First-principles data

one-shot HSE06 on r²SCAN+rVV10 orbitals and geometries run on polar o-phase (Pca21) HfO2 (011) film with 8 layers of metal ions and vacuum on both sides, polar axis along c, 1×2 supercell, 1 O²⁻ transferred from the negative to the positive surface per 74 Å² (remark: not checked against measurements) finished: γ_surf (mean of both faces) = 1.59 J m⁻², energy difference E − Em (m: bulk monoclinic P21/c phase) = 533.7 meV per cation, relative energy of the parent bulk polymorph, referenced to bulk monoclinic P21/c = 71.9 meV per cation